{"formula": "single free-standing layer of hexagonal BN", "case": "one impact of a neutral 35 eV Ar atom, 0° incidence (along the surface normal), flight line 0.71 Å from B and 0.73 Å from N in the top plane, slab temperature 0 K, depth = distance below the highest host atom, negative if above", "xc": "r²SCAN molecular dynamics", "remark": "one trajectory, not a mean", "kinetic energy of the projectile (at 1 fs) [eV]": 35.03, "kinetic energy of the projectile (at 6 fs) [eV]": 34.82, "kinetic energy of the projectile (at 11 fs) [eV]": 33.00, "kinetic energy of the projectile (at 16.4 fs) [eV]": 24.35, "kinetic energy of the projectile (at 21.9 fs) [eV]": 9.28, "kinetic energy of the projectile (at 25.6 fs) [eV]": 3.30}
{"formula": "GaN (P63mc) at a doping level of 1.2×10²¹ cm⁻³ (2.78% substitution of N by Sn)", "case": "periodic dopants in charge state q = 0, undoped lattice parameters from r2SCAN, w/o SOC", "xc": "LAK on r²SCAN geometries", "remark": "not checked against measurements", "dopant scattering potential for holes (rms matrix element times cell volume, between states 0.61 Å⁻¹ apart and 0.17 eV from the band edge) [eV Å³]": 60}